First-principles data

AgAl<sub>3</sub>(100) surface (space group P4/nmm, no. 129) (thickness t = 8.6 Å) was studied in DFT-HSE06 (remark: doubtful: it includes the strain energy of another functional's geometry), where its surface formation energy equals 0.98 J/m^2.

Ga3As2Sb (space group P-4m2) was studied in DFT-HSE06, where its calculated width of the largest electronic gap close to E<sub>F</sub> equals 0.783 eV and its calculated energy gap between occupied and unoccupied states equals 0.783 eV.

CrIrNi (space group P21/m) was studied in DFT-r2SCAN, where its DOS near E<sub>F</sub> (about ±0.2 eV) equals 0.765 states/eV per atom.

A (100) film of VPd2 (about 12 Å thick, with Cu for the outermost Pd) was studied in DFT-PBEsol, where its average nearest-neighbor distance equals 2.535 Å, its thickness d from the bottommost to the topmost atom equals 10.51 Å and its distance from a substituted site to the nearest host atom in the film equals 2.562 Å.

Ta<sub>5</sub>VMo<sub>4</sub> (space group P4/mmm, no. 123) was studied in WC, where its DOS near E<sub>F</sub> (about ±0.2 eV) equals 0.889 states/eV per atom.

Neutral Vac<sub>In</sub> (site 4 of 4) in In<sub>4</sub>NAs<sub>3</sub> (space group P2<sub>1</sub>, no. 4) (32-atom simulation cell, with respect to the elemental phases) was studied in DFT-r2SCAN (remark: doubtful: it includes the strain energy of another functional's geometry), where its formation enthalpy equals 1.56 eV.

Within DFT-HSE06, Sc<sub>2</sub>CuGa<sub>3</sub>(11-20) surface (space group P3m1, no. 156) (thickness t = 4.2 Å) is found to have a calculated band gap E<sub>g</sub> of 0.00 eV.

Within DFT-PBEsol, BeHg<sub>3</sub>S<sub>4</sub> (space group P-43m, no. 215) is found to have a formation energy of -0.39 eV/atom.

Within N12, the (10-11) surface of lutetia (Lu<sub>2</sub>O<sub>3</sub>) (space group R-3c, no. 167) (thickness t = 9.2 Å) is found to have an electron affinity (EA) of 2.01 eV. Measurements on Lu2O3 (Ia-3) find an electron affinity of 2 eV.

Within DFT-PBEsol, the (110) surface of BaMg3 (space group Fm-3m) (5.5 Å film) is found to have a calculated band gap E<sub>g</sub> of 0.00 eV.

Within EV93, the (001) surface of Mg2Si (space group Pnma) (12.0 Å film) is found to have a DOS near E<sub>F</sub> (about ±0.2 eV) of 0.194 states/eV per atom.

Mg<sub>2</sub>Zn<sub>2</sub>Se<sub>3</sub>Te(010) surface (space group Cm, no. 8) (thickness t = 4.2 Å) was studied in HISS (remark: doubtful: it includes the strain energy of another functional's geometry), where its surface formation energy equals 0.34 J/m^2.